DFT results

We ran r2SCAN with spin–orbit coupling on NaLi3Zr2S6 [C2/m] and found that its energy separation of the spin-split valence bands is 0.00 meV, its coefficient α of the SOC-induced valence-band spin splitting is 0.00 eV Å, its CB spin splitting is 0.00 meV and its k-linear conduction-band spin-splitting coefficient is 0.00 eV Å.
We ran r2SCAN+rVV10 on Sn2BF7 [Pnma] and found that its B–F nearest-neighbor distance is 1.40 angstrom and its Sn–F nearest-neighbor distance is 2.10 angstrom.
When CuScTe2 [C2/m] is calculated with r2SCAN+rVV10, the stiffness matrix element C11 is 88.4 GPa, the stiffness matrix element C12 is 39.3 GPa, the stiffness matrix element C13 is 28.9 GPa, the stiffness matrix element C22 is 98.8 GPa, the stiffness matrix element C23 is 26.3 GPa and the stiffness matrix element C33 is 78.8 GPa.
We ran r²SCAN on Sc4SiN3 [P6_3/mmc] and found that its intensity reflection coefficient at 450 nm is 37 %, its intensity reflection coefficient at 550 nm is 37 %, its intensity reflection coefficient at 633 nm is 44 % and its intensity reflection coefficient at 650 nm is 44 %.
When Zr4LaS8 [R-3m] is calculated with r²SCAN, the ρλ along the worst axis is 217 ×10⁻¹⁶ Ω m².
We ran r²SCAN on GaSrSi [Pmmm] and found that its mean Bader charge on strontium atoms is 1.34 e, its mean Bader charge on gallium atoms is -0.53 e and its mean Bader charge on silicon atoms is -0.80 e.
When Pd3IrSr2Sb4 [P-4m2] is calculated with r²SCAN, the mean Bader charge on strontium atoms is 1.44 e, the mean Bader charge on iridium atoms is -1.00 e, the mean Bader charge on palladium atoms is -0.67 e and the mean Bader charge on antimony atoms is 0.03 e.
We ran r²SCAN on Pt3MnSr2Sb4 [P-4m2] and found that its Mn quadrupolar coupling magnitude is 3.87 MHz and its Mn NQR frequency ν_NQR (highest line) is 1.16 MHz.
When V5Cr4Ga [P4/mmm] is calculated with r²SCAN, the formation energy per atom is 0.0 eV atom⁻¹.
When RhIr3Si4 [Pm] is calculated with r²SCAN, the DOS at the Fermi level is 0.18 per eV per atom.
We ran r²SCAN on MgPd4Zn2Ge [P4/mmm] and found that its volume is 15 Å^3/atom.
We ran HSE on C11H21AuCl4N2 [Cmc2_1] and found that its theoretical E_g (direct) is 2.41 eV, its theoretical energy gap including spin-orbit interaction is 2.47 eV and its theoretical minimum vertical band gap in the presence of SOC is 2.47 eV.
We ran r2SCAN+rVV10 on Pu3TeCl7 [P3m1] and found that its m_e* (∥ ab) is 26 mₑ and its electron effective mass along the c axis is 41 mₑ.
When Ga2InPd8 [Immm] is calculated with r²SCAN, the formation energy per atom is -0.5 eV atom⁻¹.
We ran r²SCAN on AuRh2Mg8 [C2/m] and found that its formation energy per atom is -0.4 eV atom⁻¹.
When Ag3Cu2Y3 [P-62m] is calculated with r²SCAN, the principal component of the electric field gradient at the silver site is 12.5 ×10²¹ V/m² and the asymmetry parameter of the electric field gradient at Ag is 0.05.
We ran r²SCAN on Pd2CaP2 [P4/nmm] and found that its Pd–P nearest-neighbor distance is 2.35 angstrom and its Ca–P nearest-neighbor distance is 3.18 angstrom.
We ran r2SCAN+rVV10 on C3H3AgN2 [Pbca] and found that its Ag 4d orbital occupancy per atom is 9.7, its occupied Ag 4d band center relative to the valence band maximum is -3.07 eV, its C 2p orbital occupancy per atom is 2.9, its occupied C 2p band center relative to the valence band maximum is -4.99 eV, its N 2p orbital occupancy per atom is 3.4 and its occupied N 2p band center relative to the valence band maximum is -4.78 eV.
We ran r2SCAN+U on Fe2Zn3O7 [Cmc2_1] and found that its Zn 3d orbital occupancy per atom is 9.9, its occupied Zn 3d band center relative to the valence band maximum is -4.64 eV, its Fe 3d orbital occupancy per atom is 5.6, its occupied Fe 3d band center relative to the valence band maximum is -5.74 eV, its O 2p orbital occupancy per atom is 5.1 and its occupied O 2p band center relative to the valence band maximum is -3.00 eV.
When NiCoV2 [P4/mmm] is calculated with r²SCAN, the spectral width of the indefinite-permittivity range is 0.00 eV and the mean ε2 over 800–2500 nm (interband only, no Drude term) is 46.
When Sc3MgPt4 [P4/mmm] is calculated with r²SCAN, the PDOS(E_F) of scandium 3d orbitals per eV per atom of Sc is 0.51 and the PDOS(E_F) of platinum 5d orbitals per eV per atom of Pt is 0.23.
When MnHfV2O6 [P1] is calculated with HSE, the maximum absolute local magnetic moment on Mn (atomic-sphere integration) is 4.16 μB and the maximum absolute local magnetic moment on V (atomic-sphere integration) is 1.54 μB.
We ran HSE on PdSm2O4 [Cmce] (remark: 4f levels left out) and found that its theoretical energy band gap is 1.7 eV.
We ran r²SCAN on RuTl6F12 [P-1] and found that its Tl 6s orbital occupancy per atom is 1.6, its occupied Tl 6s band center relative to the valence band maximum is -3.14 eV, its Tl 6p orbital occupancy per atom is 0.5, its occupied Tl 6p band center relative to the valence band maximum is -3.68 eV, its Ru 4d orbital occupancy per atom is 5.6 and its occupied Ru 4d band center relative to the valence band maximum is -3.86 eV.